a free-standing (101) film of 8 cation layers cut from polar orthorhombic (Pca21) Hf0.5Zr0.5O2, polar axis c, Hf and Zr in alternate planes, at -3% biaxial strain, with 1 × (OH⁻ added on the positive face and H⁺ added on the negative face) per 35 Å² cell | r2SCAN+rVV10 (remark: not checked against measurements) | average bond length of 2-fold coordinated O at the positive polar surface 2.00 Å | average net atomic charge (Bader) of oxygen with 2 cation neighbors at the polarization's positive face -1.27 e | average bond length of 3-fold coordinated O at the positive polar surface 2.18 Å | average net atomic charge (Bader) of oxygen with 3 cation neighbors at the polarization's positive face -1.33 e | mean metal–OH distance for OH bonded to 2 metal atoms at the positive polar face 2.21 Å | avg. Bader partial charge of OH (bound to 2 cations, positive polar surface) -0.69 e
unsupported 6-cation-layer ZrO2 (100) slab cleaved from the monoclinic P21/c phase, under -1.5% biaxial strain, clean surfaces | r2SCAN+rVV10 (remark: not checked against measurements) | average surface M–O_2c bond length 1.98 Å | average net atomic charge (Bader) of surface oxygen with 2 cation neighbors -1.22 e | average surface M–O_4c bond length 2.23 Å | average net atomic charge (Bader) of surface oxygen with 4 cation neighbors -1.38 e
unsupported (110) nanosheet comprising 4 cationic layers of t-HfO2 (P42/nmc), clean slab with symmetry constraints, indexed to a 3.6 × 3.6 × 5.2 Å bulk cell | r2SCAN+rVV10 (remark: not checked against measurements; keeps its phase only while its symmetry is held) | average surface M–O_2c bond length 2.04 Å | average net atomic charge (Bader) of surface oxygen with 2 cation neighbors -1.27 e | average surface M–O_3c bond length 2.12 Å | average net atomic charge (Bader) of surface oxygen with 3 cation neighbors -1.33 e
free-standing (111)-cut slab of Pbca TiO2 (brookite) containing 2 layers of metal atoms, indexed with a = 9.2 Å, b = 5.4 Å, c = 5.1 Å, no adsorbates | r2SCAN+rVV10 (remark: not checked against measurements) | ⟨M–O⟩ bond length of 2-coordinated O at the lower-vacuum-level termination 1.84 Å | average Bader charge of O bonded to 2 cations at the surface with the lower vacuum level -1.07 e | ⟨M–O⟩ bond length of 3-coordinated O at the lower-vacuum-level termination 1.98 Å | average Bader charge of O bonded to 3 cations at the surface with the lower vacuum level -1.18 e
free-standing α-Ga2O3(11-20) slab (corundum, R-3c) with 4 cation layers, indexed with a = 5.0 Å, b = 5.0 Å, c = 13.4 Å, no adsorbates | r2SCAN+rVV10 (remark: not checked against measurements; it may have no barrier to the lower form; only metastable) | ⟨M–O⟩ bond length of 2-coordinated O at the lower-vacuum-level termination 1.81 Å | average Bader charge of O bonded to 2 cations at the surface with the lower vacuum level -1.23 e | ⟨M–O⟩ bond length of 3-coordinated O at the lower-vacuum-level termination 1.96 Å | average Bader charge of O bonded to 3 cations at the surface with the lower vacuum level -1.26 e | ⟨M–O⟩ bond length of 4-coordinated O at the lower-vacuum-level termination 2.04 Å | average Bader charge of O bonded to 4 cations at the surface with the lower vacuum level -1.30 e